Simulation summary

crystal & symmetry & case & functional & maximum power factor per unit relaxation time (PF/τ) for Seebeck magnitudes ≥ 100 μV/K at 300 K [×10¹⁰ W/(m K² s)] \\
\hline
Al₄GaSb₅ & Imm2, no. 44 & electron carriers & HSE06 + spin-orbit coupling & 17 \\